Simulation summary

aqueous conversion of [Mn(NH3)4(H2O)2]²⁺ (octahedral, sextet) to [Mn(NH3)4(H2O)]²⁺ (trigonal bipyramidal, sextet), equation balanced using liquid H2O / r2SCAN-D4/SMD//B3LYP-D4 with no outer waters (remark: not checked against measurements) / standard Gibbs free energy change at 25 °C: 2.7 kJ/mol
aqueous conversion of [Co(C6H4O2)2]²⁻ (distorted tetrahedral, quartet, ligand bound by 4 phenolic O) to [Co(C6H4O2)(C6H5O2)(OH)]²⁻ (tetrahedral, quartet, ligand bound by 3 phenolic O, protonated at phenolic O), balanced by liquid water; ligand, in any protonation state: catecholate / ωB97M-V/SMD//B3LYP-D4 with no outer waters (remark: not checked against measurements) / standard Gibbs free energy change at 25 °C: 23.0 kJ/mol
aqueous conversion of [Cd(OH)3(H2O)]⁻ (distorted tetrahedral, singlet) to [Cd(OH)3]⁻ (trigonal planar, singlet), equation balanced using liquid H2O / PBE0-D3(BJ)/SMD//B3LYP-D4 with no outer waters (remark: not checked against measurements) / standard Gibbs free energy change at 25 °C: -1.1 kJ/mol
aqueous conversion of [In(C7H6N2)(H2O)5]³⁺ (octahedral, singlet, ligand bound by 1 ring N, protonated at ring N) to [In(C7H6N2)(H2O)6]³⁺ (pentagonal bipyramidal, singlet, ligand bound by 1 ring N, protonated at ring N), balanced by liquid water; ligand, in any protonation state: benzimidazole / PBE0-D3(BJ)/SMD//B3LYP-D4 with no outer waters (remark: not checked against measurements) / standard Gibbs free energy change at 25 °C: 26.5 kJ/mol
aqueous conversion of [Zn(C2H3N3)(H2O)5]²⁺ (octahedral, singlet, ligand bound by 1 ring N, protonated at ring N) to [Zn(C2H3N3)(H2O)4]²⁺ (trigonal bipyramidal, singlet, ligand bound by 1 ring N, protonated at ring N), balanced by liquid water; ligand, in any protonation state: 1,2,3-triazole / LC-ωPBE-D3(BJ)/SMD//B3LYP-D4 with no outer waters (remark: not checked against measurements) / standard Gibbs free energy change at 25 °C: 3.4 kJ/mol
aqueous conversion of [Ce(C3H3O4)(H2O)7]²⁺ (capped square antiprismatic, doublet, ligand bound by 2 carboxyl O, protonated at carboxyl O) to [Ce(C3H3O4)(H2O)7]²⁺ (square antiprismatic, doublet, ligand bound by 1 carboxyl O, protonated at carboxyl O), ligand, in any protonation state: malonate / ωB97M-V/SMD//B3LYP-D4 with no outer waters (remark: not checked against measurements) / standard Gibbs free energy change at 25 °C: 1.8 kJ/mol
aqueous conversion of [Cu(C5H5N)(H2O)4]²⁺ (square pyramidal, doublet, ligand bound by 1 ring N) to [Cu(C5H5N)(H2O)5]²⁺ (octahedral, doublet, ligand bound by 1 ring N), balanced by liquid water; ligand, in any protonation state: pyridine / r2SCAN-D4/SMD//B3LYP-D4 with no outer waters (remark: not checked against measurements) / standard Gibbs free energy change at 25 °C: 0.7 kJ/mol
the aqueous conversion of [Cu(CHO2)(H2O)3] (tetrahedral, singlet, ligand bound by 1 carboxyl O) to [Cu(CHO2)(H2O)] (linear, singlet, ligand bound by 1 carboxyl O), balanced by liquid water; ligand, in any protonation state: formate / ωB97M-V/SMD//B3LYP-D4 with 12 explicit outer waters and a learned potential's vibrations (remark: not checked against measurements; unsure by about 10 kJ/mol) / standard Gibbs free energy change at 25 °C: 1.0 kJ/mol
the aqueous conversion of [Zr(H2NSO3)(OH)3(H2O)3] (capped octahedral, singlet, ligand bound by 1 sulfuryl O) to [Zr(H2NSO3)(OH)3(H2O)2] (octahedral, singlet, ligand bound by 1 sulfuryl O), balanced by liquid water; ligand, in any protonation state: sulfamate / ωB97M-V/SMD//B3LYP-D4 with no outer waters (remark: not checked against measurements) / standard Gibbs free energy change at 25 °C: -15.3 kJ/mol
aqueous conversion of [Sb(C6H4O2)(OH)(H2O)] (seesaw, singlet, ligand bound by 2 phenolic O) to [Sb(C6H4O2)(OH)(H2O)2] (square pyramidal, singlet, ligand bound by 2 phenolic O), balanced by liquid water; ligand, in any protonation state: catecholate / r2SCAN-D4/SMD//B3LYP-D4 with no outer waters (remark: not checked against measurements) / standard Gibbs free energy change at 25 °C: 7.5 kJ/mol
aqueous conversion of [Cu(CHO2)(H2O)5]⁺ (octahedral, doublet, ligand bound by 1 carboxyl O) to [Cu(CHO2)(H2O)3]⁺ (square planar, doublet, ligand bound by 1 carboxyl O), balanced by liquid water; ligand, in any protonation state: formate / PBE0-D3(BJ)/SMD//B3LYP-D4 with no outer waters (remark: not checked against measurements) / standard Gibbs free energy change at 25 °C: 7.7 kJ/mol
aqueous conversion of [Bi(C3H4N2)(OH)(H2O)5]²⁺ (distorted pentagonal bipyramidal, singlet, ligand bound by 1 ring N, protonated at ring N) to [Bi(C3H4N2)(OH)(H2O)3]²⁺ (square pyramidal, singlet, ligand bound by 1 ring N, protonated at ring N), balanced by liquid water; ligand, in any protonation state: imidazole / r2SCAN-D4/SMD//B3LYP-D4 with no outer waters (remark: not checked against measurements) / standard Gibbs free energy change at 25 °C: -8.3 kJ/mol
octahedral-to-trigonal-bipyramidal conversion of singlet [ScF$_4$(H$_2$O)$_2$]⁻ into singlet [ScF$_4$(H$_2$O)]⁻ in water, equation balanced using liquid H2O / LC-ωPBE-D3(BJ)/SMD//B3LYP-D4 with no outer waters (remark: not checked against measurements) / standard Gibbs free energy change at 25 °C: 2.5 kJ/mol
the aqueous conversion of [Cd(NO3)(OH)(H2O)4] (distorted octahedral, singlet, ligand bound by 1 O) to [Cd(NO3)(OH)(H2O)2] (trigonal bipyramidal, singlet, ligand bound by 2 O), balanced by liquid water; ligand, in any protonation state: nitrate / ωB97M-V/SMD//B3LYP-D4 with no outer waters (remark: not checked against measurements) / standard Gibbs free energy change at 25 °C: -13.4 kJ/mol
aqueous conversion of [Al(C4H4O4)(H2O)5]⁺ (octahedral, singlet, ligand bound by 1 carboxyl O) to [Al(C4H5O4)(OH)(H2O)4]⁺ (octahedral, singlet, ligand bound by 1 carboxyl O, protonated at carboxyl O), balanced by liquid water; ligand, in any protonation state: succinate / LC-ωPBE-D3(BJ)/SMD//B3LYP-D4 with no outer waters (remark: not checked against measurements) / standard Gibbs free energy change at 25 °C: 6.0 kJ/mol
aqueous conversion of [WO(C4H4O5)(OH)2] (distorted octahedral, singlet, ligand bound by 1 alcohol O and 2 carboxyl O, protonated at carboxyl O) to [WO2(C4H5O5)(OH)(H2O)] (octahedral, singlet, ligand bound by 1 alcohol O and 1 carboxyl O, protonated at carboxyl O ×2), balanced by liquid water; ligand, in any protonation state: L-malate / ωB97M-V/SMD//B3LYP-D4 with no outer waters (remark: not checked against measurements) / standard Gibbs free energy change at 25 °C: 11.8 kJ/mol
aqueous conversion of [Ru(C2H6O2)(H2O)4]³⁺ (octahedral, doublet, ligand bound by 2 alcohol OH, protonated at coordinated alcohol O ×2) to [Ru(C2H6O2)(H2O)5]³⁺ (octahedral, doublet, ligand bound by 1 alcohol OH, protonated at alcohol O and coordinated alcohol O), balanced by liquid water; ligand, in any protonation state: ethylene glycol / ωB97M-V/SMD//B3LYP-D4 with 12 explicit outer waters and a learned potential's vibrations (remark: not checked against measurements; unsure by about 10 kJ/mol) / standard Gibbs free energy change at 25 °C: 17.0 kJ/mol
aqueous conversion of [TiOCl3(H2O)2]⁻ (distorted octahedral, singlet) to [TiOCl3]⁻ (tetrahedral, singlet), equation balanced using liquid H2O / PBE0-D3(BJ)/SMD//B3LYP-D4 with no outer waters (remark: not checked against measurements) / standard Gibbs free energy change at 25 °C: -5.2 kJ/mol
the aqueous conversion of [MoF3(OH)2(H2O)]⁻ (distorted octahedral, triplet) to [MoF3(OH)2]⁻ (trigonal bipyramidal, triplet), balanced by liquid water / PBE0-D3(BJ)/SMD//B3LYP-D4 with no outer waters (remark: not checked against measurements) / standard Gibbs free energy change at 25 °C: -1.4 kJ/mol
aqueous conversion of [MoO2(C6H4O2)(OH)(H2O)]⁻ (distorted octahedral, singlet, ligand bound by 2 phenolic O) to [MoO2(C6H4O2)(OH)]⁻ (square pyramidal, singlet, ligand bound by 2 phenolic O), balanced by liquid water; ligand, in any protonation state: catecholate / LC-ωPBE-D3(BJ)/SMD//B3LYP-D4 with no outer waters (remark: not checked against measurements) / standard Gibbs free energy change at 25 °C: -12.8 kJ/mol
the aqueous conversion of [In(NO3)2(H2O)4]⁺ (octahedral, singlet, ligand bound by 2 O) to [In(NO3)2(H2O)4]⁺ (pentagonal bipyramidal, singlet, ligand bound by 3 O), ligand, in any protonation state: nitrate / r2SCAN-D4/SMD//B3LYP-D4 with no outer waters (remark: not checked against measurements) / standard Gibbs free energy change at 25 °C: -10.9 kJ/mol
the aqueous conversion of [Y(OH)(H2O)7]²⁺ (dodecahedral, singlet) to [Y(OH)(H2O)5]²⁺ (octahedral, singlet), balanced by liquid water / PBE0-D3(BJ)/SMD//B3LYP-D4 with no outer waters (remark: not checked against measurements) / standard Gibbs free energy change at 25 °C: -1.3 kJ/mol
aqueous conversion of [Co(OH)4(H2O)2]⁻ (octahedral, singlet) to [Co(OH)4(H2O)]⁻ (trigonal bipyramidal, quintet), equation balanced using liquid H2O / LC-ωPBE-D3(BJ)/SMD//B3LYP-D4 with no outer waters (remark: not checked against measurements) / standard Gibbs free energy change at 25 °C: -36.1 kJ/mol
aqueous conversion of [B(C2O4)(OH)(H2O)] (tetrahedral, singlet, ligand bound by 2 carboxyl O) to [B(C2HO4)(OH)2(H2O)] (tetrahedral, singlet, ligand bound by 1 carboxyl O, protonated at carboxyl O), balanced by liquid water; ligand, in any protonation state: oxalate / PBE0-D3(BJ)/SMD//B3LYP-D4 with no outer waters (remark: not checked against measurements) / standard Gibbs free energy change at 25 °C: 33.6 kJ/mol
aqueous conversion of [Ru(HO2)(OH)3(H2O)2] (octahedral, triplet, ligand bound by 1 O, protonated at O) to [Ru(HO2)(OH)3(H2O)] (trigonal bipyramidal, singlet, ligand bound by 1 O, protonated at O), balanced by liquid water; ligand, in any protonation state: peroxide / r2SCAN-D4/SMD//B3LYP-D4 with no outer waters (remark: not checked against measurements) / standard Gibbs free energy change at 25 °C: 5.8 kJ/mol
aqueous conversion of [Sr(C4H4O6)(H2O)6] (dodecahedral, singlet, ligand bound by 2 carboxyl O, protonated at alcohol O ×2) to [Sr(C4H4O6)(H2O)5] (square antiprismatic, singlet, ligand bound by 2 alcohol OH and 1 carboxyl O, protonated at coordinated alcohol O ×2), balanced by liquid water; ligand, in any protonation state: L-tartrate / ωB97M-V/SMD//B3LYP-D4 with 12 explicit outer waters and a learned potential's vibrations (remark: not checked against measurements; unsure by about 10 kJ/mol) / standard Gibbs free energy change at 25 °C: 3.0 kJ/mol
aqueous conversion of [YF4(OH)(H2O)2]²⁻ (pentagonal bipyramidal, singlet) to [YF4(OH)(H2O)]²⁻ (octahedral, singlet), equation balanced using liquid H2O / ωB97M-V/SMD//B3LYP-D4 with no outer waters (remark: not checked against measurements) / standard Gibbs free energy change at 25 °C: -15.8 kJ/mol
aqueous conversion of [Fe(C3H2O4)2(H2O)2]⁻ (octahedral, sextet, ligand bound by 4 carboxyl O) to [Fe(C3H2O4)2(H2O)]⁻ (trigonal bipyramidal, sextet, ligand bound by 4 carboxyl O), balanced by liquid water; ligand, in any protonation state: malonate / r2SCAN-D4/SMD//B3LYP-D4 with no outer waters (remark: not checked against measurements) / standard Gibbs free energy change at 25 °C: 14.9 kJ/mol
aqueous conversion of [Sc(HPO4)(H2O)5]⁺ (pentagonal bipyramidal, singlet, ligand bound by 2 phosphoryl O, protonated at phosphoryl O) to [Sc(HPO4)(H2O)6]⁺ (capped trigonal prismatic, singlet, ligand bound by 1 phosphoryl O, protonated at phosphoryl O), balanced by liquid water; ligand, in any protonation state: phosphate / ωB97M-V/SMD//B3LYP-D4 with no outer waters (remark: not checked against measurements) / standard Gibbs free energy change at 25 °C: 10.3 kJ/mol
aqueous conversion of C4H5O5⁻ (singlet, closed by a hydrogen bond from an acidic OH to another of its oxygens, protonated at alcohol O and carboxyl O) to C4H5O5⁻ (singlet, protonated at alcohol O and carboxyl O), ligand, in any protonation state: L-malate / PBE0-D3(BJ)/SMD//B3LYP-D4 with no outer waters (remark: not checked against measurements) / standard Gibbs free energy change at 25 °C: 19.9 kJ/mol
aqueous conversion of [La(H2O)9]³⁺ (tricapped trigonal prismatic, singlet) to [La(H2O)10]³⁺ (bicapped square antiprismatic, singlet), equation balanced using liquid H2O / ωB97M-V/SMD//B3LYP-D4 with no outer waters (remark: not checked against measurements) / standard Gibbs free energy change at 25 °C: 26.3 kJ/mol
aqueous conversion of [Cu(CH4N2S)(H2O)3]⁺ (tetrahedral, singlet, ligand bound by 1 S) to [Cu(CH4N2S)(H2O)2]⁺ (T-shaped, singlet, ligand bound by 1 S), balanced by liquid water; ligand, in any protonation state: thiourea / ωB97M-V/SMD//B3LYP-D4 with 12 explicit outer waters and a learned potential's vibrations (remark: not checked against measurements; unsure by about 10 kJ/mol) / standard Gibbs free energy change at 25 °C: 10.0 kJ/mol